Simulation summary

formula	system	theory	remark	result
Ru at the Σ19 (116)[1-10] symmetric tilt grain boundary in bcc Mo	substituting for Mo, 3.27 solute atoms per nm²	PBEsol + Landauer transport	the same calculation in r2SCAN missed its lab check on pure metals' clean boundaries; may not be converged	change in specific resistance relative to the clean grain boundary -0.081 fΩ m²; ASR (area-specific resistance) 0.739 fΩ m²; mean electron reflection probability 48.5 %; area-normalized Landauer conductance 0.6559 ×10¹⁵ S/m²
O in the asymmetric (9 -5 -4 -3)/(-3 8 -5 -7) boundary of a 77°-misoriented hcp Ru bicrystal	lowest-energy decoration found, 4.35 solute atoms per nm²	r2SCAN + Landauer transport	this method missed its lab check on pure metals' clean boundaries	change in specific resistance relative to the clean grain boundary 0.125 fΩ m²; ASR (area-specific resistance) 0.829 fΩ m²; mean probability of electron backscattering into the (9 -5 -4 -3) grain for incidence from that grain 55.2 %; mean probability of electron backscattering into the (-3 8 -5 -7) grain for incidence from that grain 58.6 %; area-normalized Landauer conductance 0.6862 ×10¹⁵ S/m²
Co on the Al site at the Σ3 (111)[1-10] symmetric tilt grain boundary of CsCl-type RuAl	segregant areal density 1.62 nm^-2	LDA + Landauer transport	the same calculation in r2SCAN missed its lab check on pure metals' clean boundaries; what a magnetic solute adds depends strongly on the functional; may not be converged	change in specific resistance relative to the clean grain boundary 0.23 fΩ m²; ASR (area-specific resistance) 1.72 fΩ m²; mean electron reflection probability 70.5 %; area-normalized Landauer conductance 0.4095 ×10¹⁵ S/m²
H impurity at an interstitial site in the Σ75 asymmetric GB of fcc Cu, θ = 52.2°, (3 -4 0)/(2 -11 10)	MLFF-screened site, rank 3 out of 151 counting from the most stable, areal solute concentration 1.04 atoms/nm²	r2SCAN + Landauer transport	this method missed its lab check on pure metals' clean boundaries; may depend on the cell's size; may not be converged	change in specific resistance relative to the clean grain boundary 0.002 fΩ m²; ASR (area-specific resistance) 0.198 fΩ m²; mean electron reflection probability 18.8 %; area-normalized Landauer conductance 0.9487 ×10¹⁵ S/m²
CsCl-type NiAl Σ75 (3 -4 0)/(2 -11 10) asymmetric grain boundary (52.2°) decorated with O interstitials	MLFF-screened site, rank 2 out of 141 counting from the most stable, areal solute concentration 0.81 atoms/nm²	r2SCAN + Landauer transport	this method missed its lab check on pure metals' clean boundaries; may depend on the cell's size; may not be converged	change in specific resistance relative to the clean grain boundary 0.095 fΩ m²; ASR (area-specific resistance) 0.817 fΩ m²; mean probability of electron backscattering into the (3 -4 0) grain for incidence from that grain 45.5 %; mean probability of electron backscattering into the (2 -11 10) grain for incidence from that grain 46.0 %; area-normalized Landauer conductance 0.5594 ×10¹⁵ S/m²
Mg at the Σ5 (210)[001] symmetric tilt grain boundary in fcc Ir	substituting for Ir, 3.03 solute atoms per nm²	PBEsol + Landauer transport	the same calculation in r2SCAN missed its lab check on pure metals' clean boundaries; may not be converged	change in specific resistance relative to the clean grain boundary 0.188 fΩ m²; ASR (area-specific resistance) 0.635 fΩ m²; mean electron reflection probability 56.7 %; area-normalized Landauer conductance 0.8929 ×10¹⁵ S/m²
Ta substituting for Si at the Σ11 (113)[1-10] symmetric tilt grain boundary in fluorite CoSi2	2.13 solute atoms per nm²	r2SCAN + Landauer transport	this method missed its lab check on pure metals' clean boundaries; may not be converged	change in specific resistance relative to the clean grain boundary 1.3 fΩ m²; ASR (area-specific resistance) 3.28 fΩ m²; mean electron reflection probability 72.5 %; area-normalized Landauer conductance 0.2209 ×10¹⁵ S/m²
C at the Σ11 (113)[1-10] symmetric tilt grain boundary in fcc Rh	interstitial, 8.35 solute atoms per nm²	PBEsol + Landauer transport	the same calculation in r2SCAN missed its lab check on pure metals' clean boundaries	change in specific resistance relative to the clean grain boundary 0.23 fΩ m²; ASR (area-specific resistance) 0.431 fΩ m²; mean electron reflection probability 50.2 %; area-normalized Landauer conductance 1.165 ×10¹⁵ S/m²
Cl substituting for Al at the Σ5 (310)[001] symmetric tilt grain boundary in L12 Al3Sc	0.95 solute atoms per nm²	LAK + Landauer transport	the same calculation in r2SCAN missed its lab check on pure metals' clean boundaries; may not be converged	change in specific resistance relative to the clean grain boundary -0.010 fΩ m²; ASR (area-specific resistance) 1.80 fΩ m²; mean electron reflection probability 50.9 %; area-normalized Landauer conductance 0.2835 ×10¹⁵ S/m²